According to PBEsol, a single Pt adatom at an A step (with a square microfacet) of Cu(111) (remark: the same calculation in r2SCAN+rVV10 missed its lab check on metal adatoms; the adatom is metastable, as it's lower once it enters or rearranges the surface) has an E_ads(step foot) relative to the gas-phase atom (negative = exothermic) of -6.117 eV.